Simulation summary

formula	symmetry	system	functional	remark	result
Sc4AlN5	I4/m	Ti substituting for Sc, 1 in 12	LDA	doubtful: it includes the strain energy of another functional's geometry	substitution energy 0.07 eV
Fe3CuSb4Te4	Pm	-	PBEsol	not the ground state	energy of mixing from CuSbTe and FeSbTe in the Pnma structure 0.677 meV/atom; Poisson's ratio (Hill average) 0.371; longitudinal speed of sound in a polycrystal 3.116 km/s; transverse speed of sound in a polycrystal 1.410 km/s; elastic Debye temperature 157.1 K
Cd2HgS3	P6_3mc	neutral antisite S on the Hg sublattice (SHg), 36-atom cell, from the pure elements	PBEsol	-	defect formation energy 1.93 eV
WRh5 (010)	Amm2	8.2 Å film	HSE06	-	computed band gap 0.00 eV
ordered Cd0.4Hg0.2Zn0.4Se (11-20)	R3m	8.3 Å film	PBEsol	-	electron affinity 4.36 eV
CoAl2TeO8 (010)	Cmmm	9.5 Å film	r2SCAN	-	ionization potential 7.57 eV
Au6CuAgSn6	R3	-	r2SCAN+SOC	-	volume 22.7 Å³ per atom
MgAgCl3	P2_1/m	neutral vacant Ag site (VAg), 40-atom cell, from the pure elements	r2SCAN	-	defect formation energy 1.45 eV
MgRuO4	-	(001)-oriented film, about 10 Å thick (on the ordered crystal's own axes), with Se for the outermost O	HSE06	doubtful	computed band gap 0.41 eV
Mg3Nb6O11	P-3m1	Ti substituting for Nb, 1 in 12	r2SCAN	-	lattice constant a 6.032 Å; lattice constant c 7.460 Å; mean distance from the doped site to its 5 nearest neighbours 2.077 Å; change in volume per atom -0.778 %
HfNb2WC4	Cm	-	vdW-DF2	-	volume 12.0 Å³ per atom
YFe2GeP (100)	I4mm	7.7 Å film	r2SCAN	-	density of states within about 0.2 eV of the Fermi level 0.430 states/eV per atom; spin polarisation near the Fermi level -39.20 %; largest spin moment on one atom 2.580 μB
beryllium dihydride (BeH2)	I-42d	(110)-oriented surface, 11.1 Å film	PBEsol	-	ionization potential 7.39 eV
Ti3CoS6	R-3	neutral vacant Ti site (VTi) (site 1 of 2), 30-atom cell	r2SCAN	-	mean outward shift of the defect site's first shell of neighbours -0.021 Å; largest shift of a host atom 0.087 Å
NiAs-type titanium(II) selenide	-	Ti-site Ag (AgTi), 1 in 18	HSE06	-	substitution energy 2.64 eV
Ga3P2As (010)	Cc	5.8 Å film	LDA	-	computed band gap 0.41 eV